Calculated properties

According to HSE06, LiCd2GaS4 (I-42m) (+1.5% biaxial strain in the (001) plane) has an a-axis length of 5.839 Å, a unit-cell parameter c of 10.80 Å, a theoretical density of 3.874 g/cm³, a nearest-neighbor distance averaged over all atoms of 2.382 Å, a first-shell S bond distance (max.) of 2.543 Å and a strain perpendicular to the (001) plane of -1.993 %.
At the r²SCAN level, silver aluminum telluride (Pmn2_1, #31) (biaxially strained by -1.6% in the (100) plane) shows an a-axis length of 4.500 Å, a cell parameter along the b axis of 8.777 Å, a unit-cell parameter c of 6.188 Å, a theoretical density of 5.300 g/cm³, a nearest-neighbor distance averaged over all atoms of 2.599 Å and a minimum distance from Al to its nearest neighbors of 2.508 Å.
At the HSE06 level, LiFeSn2O6 (R3, #146) (remark: not the ground state) shows an a-axis length of 5.247 Å, a unit-cell parameter c of 13.97 Å, a theoretical density of 5.924 g/cm³, a nearest-neighbor distance averaged over all atoms of 2.010 Å and a mean nearest-neighbour (NN) distance of tin for a coordination number of 6 of 2.070 Å.
At the r²SCAN level, AgTl2GaF6 (P-3m1) shows an a-axis length of 5.919 Å, a unit-cell parameter c of 6.043 Å, a theoretical density of 6.342 g/cm³ and a nearest-neighbor distance averaged over all atoms of 2.145 Å.
At the r²SCAN level, ordered Sn0.25Si0.75 (R3m, #160) (biaxially strained by +0.8% in the (0001) plane) shows an a-axis length of 4.076 Å, a unit-cell parameter c of 19.84 Å, a theoretical density of 3.542 g/cm³, a nearest-neighbor distance averaged over all atoms of 2.422 Å, a minimum distance from Si to its nearest neighbors of 2.345 Å and a first-shell Si bond distance (max.) of 2.604 Å.
According to PBEsol, Ge2TeS2 (Cc) has an a-axis length of 9.060 Å, a cell parameter along the b axis of 14.39 Å, a unit-cell parameter c of 6.710 Å, a theoretical density of 3.384 g/cm³, a nearest-neighbor distance averaged over all atoms of 2.338 Å and a conventional unit cell angle β of 130.9 deg.
At the r²SCAN level, Pd5AuIn2 (I4/mmm, #139) shows an a-axis length of 5.793 Å, a unit-cell parameter c of 7.779 Å, a theoretical density of 12.19 g/cm³ and a nearest-neighbor distance averaged over all atoms of 2.825 Å.
According to r²SCAN, BaZn3Ga (I4mm, #107) has an a-axis length of 4.516 Å, a unit-cell parameter c of 10.74 Å, a theoretical density of 6.112 g/cm³, a nearest-neighbor distance averaged over all atoms of 2.784 Å and a mean nearest-neighbour (NN) distance of zinc for a coordination number of 4 of 2.623 Å.
At the r2SCAN+rVV10 level, PbHgSSe (P6_3mc, #186) (under 1 GPa pressure) shows an a-axis length of 4.075 Å, a unit-cell parameter c of 15.37 Å, a theoretical density of 7.799 g/cm³, a nearest-neighbor distance averaged over all atoms of 2.657 Å and a mean distance d_avg of the 4 nearest atoms from the Hg site of 2.590 Å.
At the PBEsol level, LaCoSi2 (Cmcm, #63) shows an a-axis length of 4.107 Å, a cell parameter along the b axis of 16.92 Å, a unit-cell parameter c of 4.006 Å, a theoretical density of 6.059 g/cm³ and a nearest-neighbor distance averaged over all atoms of 2.504 Å.
At the r2SCAN+D3(BJ) level, As2SSe2 (R-3m) (+1.5% biaxial strain in the (0001) plane) shows an a-axis length of 3.765 Å, a unit-cell parameter c of 27.34 Å, a theoretical density of 5.044 g/cm³, a nearest-neighbor distance averaged over all atoms of 2.634 Å, a minimum distance from Se to its nearest neighbors of 2.615 Å and a first-shell Se bond distance (max.) of 2.615 Å.
According to r²SCAN, SnGe3 (R-3m) has an a-axis length of 4.179 Å, a unit-cell parameter c of 40.99 Å, a theoretical density of 5.409 g/cm³, a nearest-neighbor distance averaged over all atoms of 2.494 Å, a minimum distance from Ge to its nearest neighbors of 2.456 Å and a first-shell Ge bond distance (max.) of 2.597 Å.